DFT results

Q: What does PBEsol give for a nanosheet of ZrPI (+3% biaxial strain in its plane)?
A: The strain energy E<sub>s</sub> is 15.04 meV/atom and the average in-plane stress (tensile positive) is 1.804 N/m.

Task: estimate the vdW-DF-C09 result for LiSiNO (Pca2<sub>1</sub>) (-3.6% uniaxial strain along [010]).
Answer: calculated E<sub>g</sub> (direct) 5.794 eV

Q: What does PBE give for ZrSi<sub>4</sub>C<sub>5</sub> (R3m)?
A: The theoretical density is 3.761 g cm⁻³, the avg. NN distance r<sub>NN</sub> is 1.925 angstrom, the unit-cell parameter a is 3.184 angstrom, the c is 39.78 angstrom and the average of the 4 shortest interatomic distances from the Zr site is 2.130 angstrom.

Task: estimate the PBE result for Sn<sub>2</sub>Ge<sub>2</sub>SSe<sub>3</sub> (R-3m) (+1.6% biaxial strain in the (0001) plane).
Answer: strain energy E<sub>s</sub> 3.439 meV/atom and average in-plane normal stress (+ tensile, − compressive) 1.373 GPa